Computed values

cation-anion co-doped m-ZrO2 (P21/c), Sc on 3.12% of cation sites, Cl on 1.56% of anion sites, σ = 0, single SQS configuration, Zr31ScO63Cl by LDA (remark: not checked against measurements) → mean optical permittivity 5.35
reaction AlHCl(g) + e⁻ → AlCl⁻(g) + H(g) by B2GP-PLYP-D3(BJ)//ωB97X-D3(BJ) (remark: not checked against measurements) → thermochemical threshold energy at 0 K 1.38 eV